1. In1 K1 P2 S7 (C2): r2SCAN+rVV10 energy offset between the first and second valence bands 0.19 eV
2. Co1 La1 Sn3 (I4mm): r2SCAN elastic shear modulus 35.7 GPa, elastic modulus 93.0 GPa, Poisson's ratio ν 0.30, D_calc 7.75 g/cm³, bulk modulus B 78.7 GPa, universal anisotropy index (5G_V/GR + KV/KR − 6) 0.35
3. BaU4O10 (I4/mmm): r2SCAN+U number of electrons in occupied 5p states per Ba atom 5.9, occupied Ba 5p band centre relative to EF -12.06 eV, number of electrons in occupied 6d states per U atom 1.4, occupied U 6d band centre relative to EF -5.29 eV, number of electrons in occupied 5f states per U atom 2.6, occupied U 5f band centre relative to EF -2.14 eV
4. In2 Mg1 Pt2 (Pmmn): r2SCAN interband part of Im ε(ω) at a photon energy of 3 eV 7.6, interband part of Im ε(ω) at a photon energy of 5 eV 5.1
5. C₁₂H₁₄AgN₃O₃S (Pc): r2SCAN+rVV10 first-order pressure coefficient of the electronic gap -69.7 meV/GPa, theoretical dE_g/d ln V 1.23 eV, theoretical derivative of the smallest direct gap with respect to ln V 1.23 eV, bulk modulus B 17.7 GPa
6. Ag1 Cu1 O4 Pb1 (Imma): r2SCAN shifted to the HSE06 gap index of refraction along a at a wavelength of 589 nm 3.77, refractive index nb at 589 nm 3.01, refractive index nc at 589 nm 2.22
7. Ag4 Sb1 Se4 (C2/m): r2SCAN+rVV10 elastic tensor component C44 4.4 GPa, elastic tensor component C55 18.1 GPa, elastic tensor component C66 25.5 GPa, elastic tensor component C15 -14.6 GPa, elastic tensor component C25 -10.6 GPa, elastic tensor component C35 -10.5 GPa
8. Sr3EuRhO6 (R-3c): r2SCAN elastic shear modulus 62.9 GPa, elastic modulus 159 GPa, Poisson's ratio ν 0.27, D_calc 6.42 g/cm³, bulk modulus B 114 GPa, universal anisotropy index (5G_V/GR + KV/KR − 6) 0.31
9. potassium holmium double tungstate (C2/c): r2SCAN number of electrons in occupied 3p states per K atom 6.0, normalized first moment of the occupied K 3p projected density of states about the VBM -10.90 eV, number of electrons in occupied 5d states per Ho atom 1.1, normalized first moment of the occupied Ho 5d projected density of states about the VBM -2.67 eV, number of electrons in occupied 5d states per W atom 3.1, normalized first moment of the occupied W 5d projected density of states about the VBM -3.78 eV
10. As2 Ba1 Sr1 Zn1 (Cmc2₁): r2SCAN+rVV10 n-type DOS effective mass 0.30 mₑ, effective conduction band density of states (300 K) 4.1e+18 cm⁻³, ΔE to next CB 0.51 eV, hole effective mass mh* 0.42 mₑ, hole DOS mass mdh 0.49 mₑ, NV (300 K) 8.7e+18 cm⁻³
11. Bi2 Mg6 Rh1 (P-62m): r2SCAN (remark: metallic, and in good metals electrons carry most of the heat) K/G 3.48, vl 3.53 km s⁻¹, shear wave velocity 1.61 km s⁻¹, average sound velocity 1.81 km s⁻¹, Debye temperature 190 K, lower limit of lattice thermal conductivity 0.47 W/(m·K)
12. Cu3Fe(PO4)4 (Pm): r2SCAN+U formation energy -1.74 eV per atom
13. Au2 Ba8 Ni1 Zn1 (P2/m): r2SCAN bulk resistivity times mean free path along the axis where the product is largest 46.4 ×10⁻¹⁶ Ω m², charge-current spin polarization Pj -3 %
14. Ga1 Mo2 Nb6 (P-3m1): r2SCAN formation energy -0.13 eV per atom
15. K2BaInAs2 (Pmc21): r2SCAN+rVV10 average QTAIM charge of K 0.73 e, average QTAIM charge of Ba 1.27 e, average QTAIM charge of In 0.18 e, average QTAIM charge of As -1.46 e
16. Ba1 Pb3 S4 (Cmmm): r2SCAN+rVV10 energy offset between the first and second valence bands 1.02 eV
17. Ba2 Ga1 Mg1 (Cmcm): r2SCAN formation energy -0.30 eV per atom
18. C13H10BF2N3 (Cc): r2SCAN+rVV10 mh at 24° to the (001) plane normal 6.8 mₑ, hole eff. mass (4° from [10−1]) 15 mₑ, hole effective mass along b 16 mₑ
19. Cs8Ta6O19 (I4/m): r2SCAN incompressibility 27 GPa
20. Fe1 Ta14 W1 (Cmmm): r2SCAN dNN(Ta–Fe) 2.73 Å, dNN(Ta–W) 2.74 Å, minimum Ta–Ta interatomic distance 2.82 Å
21. Cd1 Cs1 F5 Rb2 (Immm): r2SCAN average QTAIM charge of Cs 0.91 e, average QTAIM charge of Rb 0.89 e, average QTAIM charge of Cd 1.46 e, average QTAIM charge of F -0.83 e
22. KNa2AlH6 (R3): r2SCAN shifted to the HSE06 gap refractive index n (λ → ∞) 1.68, electronic part of the relative permittivity (εel) 2.83, real part of the complex refractive index at 589 nm 1.72, long-wavelength refractive-index anisotropy 0.010, Δn(589 nm) 0.011, Abbe's number 23
23. Ge19P4Br4 (P-43n): r2SCAN elastic tensor component C11 148 GPa, elastic tensor component C12 39.9 GPa, elastic tensor component C44 61.3 GPa
24. Cu1 Fe1 Zr2 (Fm-3m): r2SCAN Zr-4d N(EF) per eV per Zr atom 0.76, Fe-3d N(EF) per eV per Fe atom 0.60, Cu-3d N(EF) per eV per Cu atom 0.16